HSE06 run on Sr4CaZn (P4/mmm), (110) surface, 11.1 Å film finished: work function Φ = 2.65 eV
SevenNet-l3i5 (machine-learned potential) run on Al3 Cu1 Y2 (No. 194) finished: volume per atom = 19.5 Å³ per atom
HISS run on Al7 Ca1 Ni5 (No. 5) finished: density of states within about 0.4 eV of the Fermi energy = 0.304 states/eV per atom
r2SCAN run on TiTaO4 (P2/c) finished: density of states within about 0.4 eV of the Fermi energy = 0.278 states/eV per atom, DOS spin polarization near EF = 93.99 %, largest local spin magnetic moment μ_spin = 0.710 μ_B
LDA run on As3 B5 P1 Sb1 (No. 160) finished: directionally averaged hole effective mass (harmonic mean) = 0.300 m₀
HISS run on Cu14ZnSn (Amm2), neutral Cu vacancy (site 1 of 7), 48-atom cell finished: density of states within about 0.4 eV of the Fermi energy = 0.223 states/eV per atom
PET-MAD-S 1.6 (machine-learned potential) run on La2Os4Ga3CuC2 (I4mm) finished: ΘD (elastic) = 348.6 K
PBEsol run on Ba3 Fe2 Hf1 O9 (No. 164), O_i×, 30-atom supercell (remark: doubtful: the moment doesn't fit the electron count, so bands are partly filled on this k-mesh) finished: calculated HOMO-LUMO gap = 0.000 eV